Computed values

DFT (PBEsol) predicts that hexagonal Ag2Ti (P6/mmm) has an elastic constant C13 of 55.22 GPa, an elastic constant C33 of 283.3 GPa, an elastic constant C44 of 22.00 GPa, a Drude plasma energy ħω_p averaged over directions of 4.715 eV, a free-carrier plasma energy in the ab plane of 4.198 eV and a c-axis unscreened plasma energy of 5.606 eV.
DFT (PBEsol) predicts that tetragonal AlHfZr2 (I4/mmm) has an elastic constant C13 of 75.05 GPa, an elastic constant C33 of 157.3 GPa, an elastic constant C44 of 72.33 GPa, a Drude plasma energy ħω_p averaged over directions of 3.992 eV, a free-carrier plasma energy in the ab plane of 4.431 eV and a c-axis unscreened plasma energy of 2.921 eV.
DFT (PBEsol) predicts that tetragonal Hf2NbSn (P4/mmm) has an elastic constant C13 of 92.64 GPa, an elastic constant C33 of 190.7 GPa, an elastic constant C44 of 76.52 GPa, a Hill-averaged Poisson ratio of 0.313, a polycrystalline P-wave velocity of 4.143 km/s and a shear sound speed (polycrystalline) of 2.163 km/s.
DFT (PBEsol) gives tetragonal Pt2YZn (P4/mmm) an elastic constant C13 of 123.8 GPa, an elastic constant C33 of 216.2 GPa, an elastic constant C44 of 33.22 GPa, a Drude plasma energy ħω_p averaged over directions of 5.791 eV, a free-carrier plasma energy in the ab plane of 5.021 eV and a c-axis unscreened plasma energy of 7.084 eV.